Computed values

Task: estimate the r²SCAN result for antimony on the aluminum site (Sb(Al)) in ordered Sc0.125Al0.875N (Cm) (ordered compound, not a random alloy, Wyckoff site 2a, 4 × N at d_avg = 1.91 Å).
Answer: unpaired electrons (charge +2) 0.0, unpaired electrons (charge +1) 1, unpaired electrons (charge 0) 0.0, unpaired electrons (charge -1) 1, unpaired electrons (charge -2) 0.0 and local moment on the Sb atom (charge +1, in its PAW sphere) 0.15 μB

Task: estimate the r²SCAN result for rhenium on the silicon site (Re(Si)) in 3C-SiC (F-43m) (remark: the spin is unsure).
Answer: unpaired electrons (charge +3) 0.0, unpaired electrons (charge +2) 1, unpaired electrons (charge +1) 2, unpaired electrons (charge 0) 1, local moment on the Re atom (charge +2, in its PAW sphere) 0.78 μB and local moment on the Re atom (charge +1, in its PAW sphere) 1.52 μB

Task: estimate the r²SCAN result for silver on the silicon site (Ag(Si)) in alpha-Si3N4 (6c Wyckoff site, 4 N neighbors, mean distance 1.74 Å) (remark: the spin is unsure).
Answer: unpaired electrons (charge -2) 1, unpaired electrons (charge -3) 0.0 and local moment on the Ag atom (charge -2, in its PAW sphere) 0.34 μB

Task: estimate the r²SCAN result for phosphorus on the zinc site (P(Zn)) in zinc-blende ZnSe.
Answer: unpaired electrons (charge +3) 0.0, unpaired electrons (charge +2) 1, unpaired electrons (charge +1) 0.0, unpaired electrons (charge 0) 1, unpaired electrons (charge -1) 0.0 and local moment on the P atom (charge +2, in its PAW sphere) 0.13 μB

Task: estimate the r²SCAN result for carbon on the oxygen site (C(O)) in corundum (Al2O3) (remark: the spin is unsure).
Answer: unpaired electrons (charge +4) 0.0, unpaired electrons (charge 0) 2, unpaired electrons (charge -1) 1, unpaired electrons (charge -2) 0.0, local moment on the C atom (charge 0, in its PAW sphere) 0.80 μB and local moment on the C atom (charge -1, in its PAW sphere) 0.39 μB

Q: What does r²SCAN give for tungsten on the gallium site (W(Ga)) in α-Ga2O3 (remark: the spin is unsure)?
A: The unpaired electrons (charge +3) is 0.0, the unpaired electrons (charge +2) is 1, the unpaired electrons (charge +1) is 2, the unpaired electrons (charge 0) is 3, the local moment on the W atom (charge +2, in its PAW sphere) is 0.84 μB and the local moment on the W atom (charge +1, in its PAW sphere) is 1.68 μB.

Q: What does r²SCAN give for a magnesium interstitial (Mg(i)) in polar orthorhombic ZrO2 (remark: a lower state may be missing)?
A: The unpaired electrons (charge +2) is 0.0, the unpaired electrons (charge +1) is 1 and the unpaired electrons (charge 0) is 0.0.

Task: estimate the r²SCAN result for Sn on Ti's site in Pb2ZrTiO6 (R3m).
Answer: unpaired electrons (charge +1) 1 and unpaired electrons (charge 0) 0.0

Task: estimate the r²SCAN result for interstitial Cu in cubic Sc2O3 (Ia-3) (remark: the spin is unsure; a lower state may be missing).
Answer: unpaired electrons (charge +3) 2, unpaired electrons (charge +2) 1, unpaired electrons (charge +1) 0.0, local moment on the Cu atom (charge +3, in its PAW sphere) 0.78 μB and local moment on the Cu atom (charge +2, in its PAW sphere) 0.54 μB

Task: estimate the r2SCAN+rVV10 result for titanium on the cadmium site (Ti(Cd)) in wurtzite CdS (remark: the spin is unsure).
Answer: unpaired electrons (charge +2) 0.0, unpaired electrons (charge +1) 1, unpaired electrons (charge 0) 2, local moment on the Ti atom (charge +1, in its PAW sphere) 0.88 μB and local moment on the Ti atom (charge 0, in its PAW sphere) 1.56 μB

Task: estimate the r²SCAN result for potassium on the yttrium site (K(Y)) in cubic Y2O3 (Ia-3) (Wyckoff 8a site, 6-fold coordinated by O, mean neighbour distance 2.28 Å).
Answer: unpaired electrons (charge -1) 1 and unpaired electrons (charge -2) 0.0

Q: What does r²SCAN give for a carbon interstitial (C(i)) in c-BP (remark: the spin is unsure; a lower state may be missing)?
A: The unpaired electrons (charge +1) is 1, the unpaired electrons (charge 0) is 0.0, the unpaired electrons (charge -1) is 1, the local moment on the C atom (charge +1, in its PAW sphere) is 0.38 μB and the local moment on the C atom (charge -1, in its PAW sphere) is 0.35 μB.

Task: estimate the r²SCAN result for lithium on the silicon site (Li(Si)) in Si2ON2 (Cmc21) (remark: the spin is unsure).
Answer: unpaired electrons (charge +3) 0.0, unpaired electrons (charge +1) 0.0, unpaired electrons (charge 0) 3, unpaired electrons (charge -1) 2, unpaired electrons (charge -2) 1 and unpaired electrons (charge -3) 0.0

Q: What does r²SCAN give for Ir on Ta's site in B-Ta2O5 (C2/c) (remark: the spin is unsure)?
A: The unpaired electrons (charge +4) is 0.0, the unpaired electrons (charge +3) is 1, the unpaired electrons (charge +2) is 2, the unpaired electrons (charge +1) is 3, the unpaired electrons (charge 0) is 2 and the unpaired electrons (charge -1) is 1.

Task: estimate the r²SCAN result for Ni on Ga's site in zinc-blende GaAs (F-43m).
Answer: unpaired electrons (charge -1) 2, unpaired electrons (charge -2) 1, local moment on the Ni atom (charge -1, in its PAW sphere) 1.12 μB and local moment on the Ni atom (charge -2, in its PAW sphere) 0.67 μB

Q: What does r2SCAN+rVV10 give for zinc on the molybdenum site (Zn(Mo)) in 2H-MoSe2 (remark: the spin is unsure)?
A: The unpaired electrons (charge +1) is 1, the unpaired electrons (charge -2) is 2, the local moment on the Zn atom (charge +1, in its PAW sphere) is 0.01 μB and the local moment on the Zn atom (charge -2, in its PAW sphere) is 0.01 μB.